DFT results

| Crystal | Symmetry | System | Theory | Remark | Result |
|---|---|---|---|---|---|
| MoSSe | - | free-standing 2D crystal, uniaxially strained in-plane by -0.8%, normal to a shortest lattice vector | DFT (PBE) | doubtful | electron affinity 4.4 eV |
| TiSi2O6 | C2 | +1.5% equibiaxial strain in (001), other strain components zero | rigid-ion Morse (force field) | - | energy relative to the unstrained cell 1.356 meV/atom; mean in-plane stress, positive in tension 1.006 GPa |
| Ti3Ni3GeSi2 | P-6 | - | PW91 | - | volume 14 Å³/atom |
| Pd3PtGe4 | Pm | under biaxial strain of -2% in the (001) plane | DFT (PBEsol) | - | longest distance from Pt to its first shell of neighbours 2.989 Å; strain normal to the (001) plane 2.507 % |